First-principles data

[r2SCAN on r2SCAN+rVV10 geometries] substrate-free Hf0.5Zr0.5O2 film with a thickness of 8 cation layers, cut parallel to the (101) plane of the polar Pca21 crystal, polar axis c, Hf and Zr in alternate planes, with 1 × (Cl⁻ added on the positive face and H⁺ added on the negative face) per 37 Å² cell (remark: not checked against measurements; sensitive to the arrangement of H): difference in vacuum energy level, positively poled face minus negatively poled face = 1.36 eV
[HSE06 on r2SCAN geometries] amorphous In-Ga-Zn oxide (In:Ga:Zn = 2:1:3), In atom (bonded to 4 O and 1 H; to 4 O without the defect; 1.96 Å from the defect) at interstitial H (charge -1; as H on metal; nearest metals Zn at 1.7 Å, In at 2.0 Å, Zn at 3.0 Å, In at 3.0 Å and Zn at 3.5 Å) (remark: such values missed their lab check, which had only other elements; a learned potential made the glass; usually not the lowest form at this charge): C_Q(¹¹⁵In) = -179 MHz
[LDA on r2SCAN+rVV10 geometries] As in place of N at the 180° domain wall on (21-30) in wurtzite AlN, an IDB* with a kink every 2½ cells, whose step moves those kinks, charge 0, one defect per 82 Å² of wall (remark: not checked against measurements; a deeper place may be missing): defect-to-DW binding energy (positive means attraction) = 0.061 eV
[r2SCAN+rVV10] 5-layer stack of BN in Ab Ca Ab Ca Ac stacking, sites lettered from the bottom, anions in capitals (remark: not checked against measurements): ⟨φ⟩_2 − ⟨φ⟩_1 (layer averages of the electrostatic potential at the atoms, numbered from the lowest layer) = -90.3 mV, interlayer charge transfer (electrons moving from layer 1 up to layer 2) = 2.99 ×10¹² cm⁻², ⟨φ⟩_3 − ⟨φ⟩_2 (layer averages of the electrostatic potential at the atoms, numbered from the lowest layer) = 118.2 mV, interlayer charge transfer (electrons moving from layer 2 up to layer 3) = -3.28 ×10¹² cm⁻², ⟨φ⟩_4 − ⟨φ⟩_3 (layer averages of the electrostatic potential at the atoms, numbered from the lowest layer) = -118.9 mV, interlayer charge transfer (electrons moving from layer 3 up to layer 4) = 3.25 ×10¹² cm⁻²
[rev-vdW-DF2//r2SCAN+rVV10] Si0.5Ge0.5(100)-(2×1), with one H on each dimer atom, after adsorbing 0.8 HCl per nm², reaction HCl(g) → HCl(surface, split or whole), 1.23 nm² cell (remark: r2SCAN+rVV10 missed its lab check on metals; a rebuilt layer, which a real surface needn't reach; one random arrangement of the alloy): mean ΔE_rxn from zero up to this coverage = -0.92 eV
[r2SCAN+rVV10] Zn-Hf co-doped wurtzite GaN with 16.7% Zn and 16.7% Hf on the cation sites, (0001) film at +2% biaxial strain, one quasi-random Ga32Zn8Hf8N48 cell, single domain (remark: not checked against measurements): stress-form piezoelectric constant (e33) = 2.24 C m⁻², stress-form piezoelectric constant (e31) = -0.34 C m⁻², stress-form piezoelectric constant (e15) = -0.17 C m⁻², e31,f = -1.37 C m⁻²
[rev-vdW-DF2//r2SCAN+rVV10] a-Al2O3 slab with 7.2 surface OH per nm², reaction MoCl5 → MoCl4* + Cl* at a full inhibitor layer of hexanethiol (bound by HexSH + OH* → C6H13S* + H2O; 4.5 per nm²), less one molecule per cell,, 1.11 nm² cell (remark: not checked against measurements; one patch of a glass that a learned potential made; the slab has a lower form; the top may be a constrained point on the way into the layer): TS energy relative to separated reactants = 0.08 eV, transition-state energy relative to the adsorbed state = 0.80 eV, ΔE‡ shift of the TS level by the inhibitor (inhibited − uninhibited, best site on each) = 1.50 eV
[HSE06 hybrid DFT] polar orthorhombic (Pca21) ZrO2 with In on 12.5% of the cation sites and Ta on 12.5% of the cation sites, stress-free, one quasi-random Zr24In4Ta4O64 cell (remark: not checked against measurements): computed bandgap energy (counting any defect levels) = 5.25 eV
[RPBE//rev-vdW-DF2] CH3O adsorbed on TiN(100) exposing both N and Ti atoms (remark: the same calculation in rev-vdW-DF2 missed its lab check): ΔEf (vs. CH4(g), H2O(g), H2(g)) = 0.55 eV
[optB88-vdW//rev-vdW-DF2] reaction MoO2I2(g) + 2 H2(g) → Mo(s) + I2(g) + 2 H2O(g) (remark: this method missed its lab check, putting depositions too far uphill): E_elec(products) − E_elec(reactants) = 0.87 eV, ΔG_rxn (200 °C, each gas at 1 bar) = 1.15 eV, ΔG_rxn (300 °C, each gas at 1 bar) = 1.13 eV, ΔG_rxn (400 °C, each gas at 1 bar) = 1.13 eV
[r2SCAN+rVV10] octafluorocyclobutane adsorbed on amorphous HfO2 with 6.7 OH per nm², coverage 0.84 per nm², intact (remark: one small patch, and a learned potential made the glass): surface preparation energy (distortion to the adsorption geometry) = 0.01 eV, adsorbate deformation energy = 0.01 eV, interaction energy of adsorbate and substrate frozen in their adsorbed geometries = -0.69 eV, nonlocal dispersion contribution to the adsorption energy = -0.47 eV
[r2SCAN+rVV10] AlN (wurtzite), Yb content 33.3% of cation sites, stress-free, one quasi-random Al32Yb16N48 cell: static dielectric tensor component ε11 = ε22 at constant strain (3 ∥ c) = 9.44, c-axis static dielectric constant, strain-clamped = 12.47
[ωB97X-D3(BJ)] the gas-phase ligand exchange MoCp(CO)2(NO) + AlH3 → MoH(CO)2(NO) + AlH2Cp: entropy of the singlet transition state for step 1 of 2 relative to the separated reactants at 298 K and 1 bar = -158.7 J/(mol K), ΔZPE‡ relative to separated reactants (singlet path, step 1 of 2) = 5.4 kJ/mol
[ωB97X-D3(BJ)] gaseous AlCl2(NC4H8)⁻, doublet, anion of: dichloro(pyrrolidino)aluminium: distance from the aluminum centre to a ligand chlorine atom = 2.212 Å, d(Al–N) = 1.827 Å, ∠Cl–Al–Cl = 110 deg, Cl–Al–N interatomic angle = 106 deg
[ωB97M(2)//PBE0-D3(BJ)] gas-phase reaction [BMe2(OH)]2 → 2 BMe2(OH) (remark: not checked against measurements; the dimer is a loose pair): heat of dissociation at 298 K = 19.4 kJ/mol
[r2SCAN-D4//ωB97X-D3(BJ)] gas-phase electron-impact dissociative ionization e + NiHI → NiI⁺ + H + 2e (remark: not checked against measurements; an electronic state is unsure; a ground state's spin is unsure): thermochemical threshold at 0 K = 10.69 eV
[ωB97M-V//ωB97X-D3(BJ)] gas-phase dissociation PMe2⁺ → PMe + CH3⁺ (remark: not checked against measurements): energy of dissociation at 0 K = 4.92 eV
[PBEsol on r2SCAN+rVV10 geometries] ferroelectric orthorhombic (Pca2_1) ZrO2(111) sandwiched between short-circuited W(111) electrodes, 6 cation planes thick, bcc W strained to fit the film, abrupt single-domain model, polarization counted from cubic fluorite (remark: not checked against measurements; the electrode is strained by up to 7.2%): out-of-plane electric field in the film (negative when opposite to the polarization) = 1.0 MV/cm
[r2SCAN+rVV10] monolayer SnTe in the SnS structure, at +4% strain along the zigzag axis with the other axis held, uniform polarization reversal at fixed lattice (remark: not checked against measurements; rough): barrier out of a deeper well on the path = 17 meV per 4-atom cell
[ωB97M-V//ωB97X-D3(BJ)] gas-phase dissociation Al(vinyl)3⁺ → Al(vinyl)2 + C2H3⁺ (remark: not checked against measurements): energy of dissociation at 0 K = 3.59 eV
[scalar-relativistic r2SCAN] isolated neutral P–Cu atom pair, lowest electronic state found: energy of the next electron configuration found above the lowest at 0.3 Å separation = 0.66 eV, energy of the next electron configuration found above the lowest at 0.6 Å separation = 0.67 eV, energy of the next electron configuration found above the lowest at 0.7 Å separation = 0.17 eV, energy of the next electron configuration found above the lowest at 0.8 Å separation = 0.22 eV, energy of the next electron configuration found above the lowest at 0.9 Å separation = 0.63 eV, energy of the next electron configuration found above the lowest at 1 Å separation = 0.38 eV
[r2SCAN ΔSCF] diamond-cubic Ge (space group Fd-3m), Si on Ge's site next to interstitial O, at the measured lattice, charge 0, atom: Ge with 1 O at 1.79 Å and 3 Ge at 2.42 Å, 1.8 Å from the defect (remark: such values missed their lab check; one k-point can split like atoms by about 0.3 eV): initial-state component of the germanium 2p XPS chemical shift, referenced to the defect-free host = 0.10 eV, final-state contribution to the Ge 2p core-level shift relative to the perfect crystal = 0.27 eV
[r2SCAN-D4/SMD//B3LYP-D4 with no outer waters] aqueous conversion of [YCl(OH)(H2O)6]⁺ (dodecahedral, singlet) to [YCl(OH)(H2O)5]⁺ (pentagonal bipyramidal, singlet), balanced by liquid water (remark: not checked against measurements): standard ΔG at 25 °C = 6.4 kJ/mol
[harmonic transition-state theory on r2SCAN+rVV10//rev-vdW-DF2] the reaction CH2CCHCCH* → CH2CCHC* + CH* on Al-terminated θ-CuAl2(001) (remark: the same calculation in rev-vdW-DF2 missed its lab check on barriers): log10 of the forward rate constant in s⁻¹ at 200 °C = 3.8, log10 of the forward rate constant in s⁻¹ at 300 °C = 5.4, log10 of the forward rate constant in s⁻¹ at 400 °C = 6.6, base-10 logarithm of the reactive sticking coefficient at 300 °C = 0.0